Simulation summary

Cs3CaCu4(SO4)8 [P1] | r2SCAN+U | mean atomic volume 14.3 Å3/atom
Nb5SiB2(103) surface [I4/mcm] | r²SCAN | surface energy γ 2.91 J/m^2
TaCo3Ga2(0001) surface [P-3m1] | r²SCAN | adsorption energy E_ads of O at the r2SCAN level 0.034 eV
InAlO3 [P63/mmc] | HSE | calculated Eg (direct) 4.39 eV
Tl2AsSe [P4/mmm] | r²SCAN | net spin moment 0.00 Bohr magnetons per atom
BaLa17Sc6O36 [P1] | r²SCAN | mean atomic volume 16.6 Å3/atom
SrBi2O6 [P-31m] | HSE | calculated VBM–CBM gap 2.92 eV [lab value: optical gap = 1.93 eV (diffuse reflectance)]
K2CuVSe4 [Fddd] | DD-r2SCANH with spin-orbit coupling | excess of the smallest direct bandgap over the fundamental bandgap at the DD-r2SCANH level 0.17 eV
Hf2TiO6 [P21/c] | r2SCAN+rVV10 | mean atomic volume 10.9 Å3/atom
NbNiOs [Amm2] | r²SCAN | crystallographic density Dx 13.19 g/cc | energy above the convex hull of competing phases 134 meV per atom | cohesion energy 6.53 eV atom⁻¹ | electronic density of states at the Fermi level N(EF) 1.16 per eV per atom
Mg18Hg17AlS36 [C2] | r2SCANh | crystallographic density Dx 4.82 g/cc | energy above the convex hull of competing phases 49 meV per atom
TiTa3O6(10-11) surface [R-3] | r2SCAN+rVV10 | surface energy γ 1.16 J/m^2